Simulation summary

| compound | case | method | remark | equilibrium charge state (EF at the VBM of bixbyite-phase In₂O₃) [e] | stable charge state with the Fermi level at the conduction band minimum of bixbyite In₂O₃ [e] |
|---|---|---|---|---|---|
| O vacancy near the interface of a-Al₂O₃ on In₂O₃(001) in the bixbyite (Ia-3) structure | 0.0 Å into the bixbyite In2O3 from interface 1, at a site bonded to 1 Al + 2 In | HISS | one site in one model; shallow levels aren't counted | 2 | 0.00 |